Computed values

rev-vdW-DF2 gives an antiparallel bilayer of PtSe2 on ZrS2 sliding from AbC AcB to AbC BaC stacking (sites lettered from the bottom, anions in capitals, strained to a common lattice) (remark: not checked against measurements) an in-plane lattice parameter a of 3.686 Å, a change in the electrostatic potential step (top vacuum minus bottom vacuum) of -110.0 mV and a switchable P_2D (half the absolute change in vertical dipole per area) of 0.487 pC/m.
ωB97X-D3(BJ) gives gaseous Nb(NEt2)3 (name: tris(diethylamido)niobium) a shortest center-to-ligand Nb-N distance of 1.987 Å, a largest Nb–N separation between centre and ligand of 2.022 Å, a narrowest N–Nb–N angle of 112 ° and a widest angle at niobium between two Nb–N bonds of 129 °.
RPBE on r²SCAN+rVV10 geometries predicts that isolated Sb atom on substrate-free 1H-MoSe2 single layer with a through-thickness Se divacancy, one Se atom missing from each face at the same lateral site (remark: not checked against measurements; leaving the opening costs more) has an activation energy for penetration of the sheet from the site where it lands of 2.30 eV.
B3LYP-D4/C-PCM with no outer waters gives aqueous [WOF4(OH)]⁻ (octahedral, singlet) a length of the shortest W–F bond of 1.914 Å, a W–F bond length (max) of 2.012 Å, a bond length R(W–O_oxo) of 1.721 Å and a tungsten–hydroxide bond length of 1.895 Å.
scalar-relativistic r²SCAN predicts that the isolated neutral Ca–Hg diatomic system (lowest electronic state found, the interaction energy over the bare nuclei's repulsion) (remark: not checked against measurements) has a screening function of the repulsive pair potential at 2.2 Å of 0.000233, a screening function of the repulsive pair potential at 2.4 Å of 0.000139, a screening function of the repulsive pair potential at 2.6 Å of 6.71e-05, a screening function of the repulsive pair potential at 2.8 Å of 2.32e-05, a screening function of the repulsive pair potential at 3 Å of -1.55e-06 and a screening function of the repulsive pair potential at 3.25 Å of -1.63e-05.
DLPNO-CCSD(T)/CBS//B3LYP-D4 plus ωB97M-V/SMD solvation gives neutral Si–O bond hydrolysis in Si(OH)3–OSi(OH)3 (SiO2 cluster model) in water (no further explicit waters, etchant at 1 mol/L, associative path) (remark: this method missed its lab check) a ΔG‡ at 25 °C (maximum rise in G from the reactants or any prior minimum) of 143.8 kJ mol⁻¹ and a log10(k_Eyring/s⁻¹) per bond at 25 °C in pure water of -12.4.
HSE06 hybrid DFT predicts that a substitutional nickel impurity at the gallium site in β-Ga2O3 (on the Ga site with 6 O neighbours at a mean 2.00 Å, net spin 1 μB at charge 0 and 2 μB at charge -1) has a transition level ε(−/0) measured from the VBM of 1.77 eV and a transition level ε(−/0) measured down from the CBM of 2.44 eV.
r²SCAN+rVV10 gives one H2 molecule in amorphous Si44O66 cell representing SiOₓ at x = 1.5 (at one cell's bottleneck, in a ring of 8 Si and 6 O atoms, centred 2.05 Å from the nearest atom of the undisturbed glass, closest contact H to O 2.05 Å) (remark: not checked against measurements; the glass is a bond-switching model) a bottleneck energy of the easiest permeation path through the glass, relative to the permeant in vacuum of 0.49 eV, a migration barrier from the lowest-energy site to the highest saddle point on the most favorable path through the glass of 0.63 eV and a ZPVE contribution to the permeation energy barrier of 0.14 eV.